| formula | space group | functional | result |
|---|---|---|---|
| Hf2La2O5Te2 | I4/mmm | r2SCAN+rVV10 | principal component of the electric field gradient at the lanthanum site 8.83 ×10²¹ V/m²; EFG asymmetry (La) 0.00; magnitude of e²qQ/h at the La site 44.0 MHz; highest ν_NQR(La) 9.42 MHz; principal component of the electric field gradient at the hafnium site 11.7 ×10²¹ V/m²; EFG asymmetry (Hf) 0.00 |
| Pd2S4Sr | P21/m | DFT (r2SCAN) | principal component of the electric field gradient at the strontium site -3.25 ×10²¹ V/m²; EFG asymmetry (Sr) 0.40; magnitude of e²qQ/h at the Sr site 24.0 MHz; highest ν_NQR(Sr) 3.95 MHz |
| FeMgRh2 | P4/mmm | DFT (r2SCAN) | principal component of the electric field gradient at the rhodium site -0.45 ×10²¹ V/m²; EFG asymmetry (Rh) 0.00 |
| FeIrY | Imma | DFT (r2SCAN) | principal component of the electric field gradient at the yttrium site -1.52 ×10²¹ V/m²; EFG asymmetry (Y) 0.86; principal component of the electric field gradient at the iron site -4.33 ×10²¹ V/m²; EFG asymmetry (Fe) 0.53 |